Cd2SeTe, 2D sheet by rMS-RPBEl -> electron work function 4.69 eV
CoFePI, 2D sheet, isotropic in-plane strain of +3% by GGA-PBEsol (remark: doubtful) -> electron work function 3.17 eV